According to r2SCAN+U, TlBe2CrF8 (R-3) has a magnetization M of 0.25 Bohr magnetons per atom.
At the r2SCAN+U+rVV10 level, triclinic copper(II) hexafluoroantimonate (P-1, #2) shows a magnetization M of 0.00 Bohr magnetons per atom.
At the DFT (r2SCAN) level, monoclinic PtAgBr2F4 (C2/m, #12) shows a magnetization M of 0.00 Bohr magnetons per atom.
At the DFT (r2SCAN) level, rhombohedral CoCr3Ti2 (R-3m, #166) shows a magnetization M of 0.31 Bohr magnetons per atom.
At the r2SCAN+rVV10 level, rhombohedral La4N2Br (R-3m, #166) shows a magnetization M of 0.00 Bohr magnetons per atom.
According to DFT (r2SCAN), Mg2TiSn (P4/mmm) has a magnetization M of 0.00 Bohr magnetons per atom.
At the DFT (r2SCAN) level, orthorhombic Au2SrBa4 (Ima2, #46) shows a magnetization M of 0.07 Bohr magnetons per atom.
At the r2SCAN+U level, triclinic V2CuTe2O10 (P-1, #2) shows a magnetization M of 0.00 Bohr magnetons per atom.